First-principles data

formula  symmetry  case  functional  remark  result
trigonal Ge<sub>5</sub>Si  P31m  -  GFN1-xTB (tight binding)  -  single-crystal elastic constant C33 133.5 GPa; single-crystal elastic constant C44 27.53 GPa; VRH Poisson's ratio 0.295; H<sub>V</sub> (empirical estimate) 5.054 GPa
orthorhombic gadolinium monosilicide (0 1 0)  Pnma  3.8 Å film  PBEsol+SOC  -  magnetic moment per atom 3.48 Bohr magnetons per atom
ZrAg<sub>4</sub>  -  (001)-cut slab, about 14 Å thick ({110} on the underlying cubic axes), with Au for the outermost Ag  PBEsol  -  avg. NN distance r<sub>NN</sub> 2.795 angstrom; separation of the outermost nuclei along the surface normal 12.77 angstrom; nearest-neighbour separation between a substitutional atom and the host film 2.741 angstrom
rhombohedral Y<sub>2</sub>PTe  R-3m  -  r2SCAN  -  density of electronic states g(E) within roughly 0.4 eV on either side of the Fermi level 0.352 states/eV per atom
trigonal CsCaSbCl<sub>6</sub> (11-20)  P312  3.5 Å film  HSE06  -  electron affinity 3.79 eV
MoVC<sub>2</sub>  -  (10-10)-cut slab, about 10 Å thick, with B for the outermost C  HISS  -  E<sub>vac</sub> − E<sub>F</sub> 4.89 eV
monoclinic Ag<sub>2</sub>AuGaF<sub>6</sub>  C2/m  -  SevenNet-l3i5 (machine-learned potential)  -  G<sub>Hill</sub> 13.44 GPa; VRH Young's modulus 36.42 GPa; VRH Poisson's ratio 0.355; polycrystalline P-wave velocity 3.029 km s⁻¹; polycrystalline shear wave velocity 1.438 km s⁻¹; θ<sub>D</sub>^el 194.3 K
monoclinic hafnium triselenide  P2<sub>1</sub>/m  Be<sub>Se</sub> defect (site 3 of 3), 1 in 24  r²SCAN+D3(BJ)  doubtful  substitution energy 1.88 eV
cubic Ca<sub>6</sub>Mg<sub>2</sub>N  Fm-3m  neutral Ca<sub>i</sub> defect, 36-atom cell  r2SCAN  -  maximum displacement of a host atom from its unrelaxed position 0.985 angstrom
rhombohedral Ag<sub>2</sub>Cu<sub>4</sub>Al (11-20)  R3m  5.5 Å film  r2SCAN  -  surface energy σ 1.26 J/m²
cubic Ti<sub>2</sub>Ni  Fd-3m  Hf<sub>Ti</sub> defect (6-fold site), 1 in 16  HSE06  -  substitution energy 0.22 eV
tetragonal K<sub>2</sub>Mg<sub>2</sub>AsBi  P4mm  -  r²SCAN+SOC  -  calculated E<sub>g</sub> 0.71 eV